Simulation summary

zinc-blende AlAs (F-43m); OFR2; unit-cell parameter a: 5.664 Å [measured: a = 5.66 Å (cubic, single crystal, 300 K)]